half-Heusler MgLiAs by DFT-r2SCAN -> ΔE_f -0.6 eV/atom
InPdNb₂ (No. 225) by DFT-r2SCAN -> ΔE_f 0.1 eV/atom
Sn₂Al₃Fe₃ (No. 2) by DFT-r2SCAN -> ΔE_f 0.1 eV/atom
inverse spinel Ga₂FeO₄ (No. 74) by r2SCAN+U+rVV10 -> ΔE_f -2.0 eV/atom
Pt₂Y₇Se₂ (No. 44) by DFT-r2SCAN -> ΔE_f -1.3 eV/atom
Li₂CN₂ (No. 139) by r2SCAN+rVV10 -> ΔE_f -0.8 eV/atom
CdFe₂O₉P₂ (No. 62) by r2SCAN+U -> ΔE_f -2.1 eV/atom
NiTi₂ (No. 227) by DFT (LDA) -> ΔE_f -0.3 eV/atom [measured: formation enthalpy -20 kcal/mol, or -0.289 eV/atom (298 K)]
Mo₈HgCa₇O₃₂ (No. 82) by r2SCANh -> ΔE_f -2.6 eV/atom
W₂InNaO₈ (No. 13) by r2SCAN+rVV10 -> ΔE_f -2.3 eV/atom
BiTmTe₃ (No. 160) by r2SCAN+D4 -> ΔE_f -0.9 eV/atom
Dy2ZnS4 (Pnma) by r2SCAN+rVV10 -> ΔE_f -2.0 eV/atom